Simulation summary

## single Ar atom inserted into amorphous Ru50Ta50, in one cell, at the most stable site, with nearby atoms Ru 2.44, Ru 2.67, Ta 2.67, Ru 2.75, Ta 2.75, Ta 2.77 Å away, without zero-point energy
r²SCAN results
remark: not checked against measurements; a site's energy may be too low, if the glass itself settled; a most stable site has a host atom moved to another place, and a lower one may have been missed; a learned potential made the glass
solution energy at the most stable site per atom, from Ar gas: 6.21 eV

## single Cl atom inserted into amorphous Ir45Ta55, in one cell, at the most stable site, with nearby atoms Ta 2.47, Ta 2.53, Ta 2.55, Ir 2.65, Ta 2.70 Å away, without zero-point energy
RPBE on rescaled r²SCAN geometries results
remark: not checked against measurements; a most stable site has a host atom moved to another place, and a lower one may have been missed; a learned potential made the glass
solution energy E_s per dissolved atom at the energetically preferred site, from Cl2 gas: 1.33 eV

## single H atom inserted into amorphous Ta50C25N25, 1 cell, minimum-energy site, neighbor distances d(Ta) = 1.91, 2.01, 2.02 Å, excl. ZPE
RPBE on rescaled r²SCAN geometries results
remark: not checked against measurements; a learned potential made the glass
solution energy E_s per dissolved atom at the energetically preferred site, from H2 gas: -0.37 eV

## single F atom inserted into amorphous Ru37Ta37N26, in one cell, at the most stable site, with nearby atoms Ta 2.11, Ta 2.20, Ta 2.23, N 2.31, Ta 2.69 Å away, without zero-point energy
r²SCAN results
remark: not checked against measurements; a learned potential made the glass
solution energy E_s per dissolved atom at the energetically preferred site, from F2 gas: -2.73 eV

## an extra Cl atom in amorphous TiN, in one cell, at the most stable site, with nearby atoms Ti 2.34, Ti 2.59, Ti 2.66, Ti 2.74, Ti 2.75 Å away, without zero-point energy
RPBE on rescaled r²SCAN geometries results
remark: not checked against measurements; the glass itself settled at a site, which makes this unsure; a site's energy may be too low, if the glass itself settled; a most stable site has a host atom moved to another place, and a lower one may have been missed; a learned potential made the glass
solution energy E_s per dissolved atom at the energetically preferred site, from Cl2 gas: -1.54 eV

## single F atom inserted into amorphous Hf41Si11N48, single model, ground-state site, neighbours Hf (2.08 Å), Hf (2.17 Å), N (2.58 Å), ZPE not included
RPBE on rescaled r²SCAN geometries results
remark: not checked against measurements; a learned potential made the glass
solution energy E_s per dissolved atom at the energetically preferred site, from F2 gas: -4.26 eV